{"compound": "H solute atom at the [11̄0]-axis Σ3 symmetric tilt CSL boundary on the (112) plane of bcc W", "system": "preferred segregation site, areal solute density 1/0.74 nm⁻²", "method": "r2SCAN", "shortest H-W distance from the solute [Å]": 1.96, "Q_Bader(H solute) [e]": -0.49, "site volume of the H solute from Voronoi tessellation [Å3]": 9.1}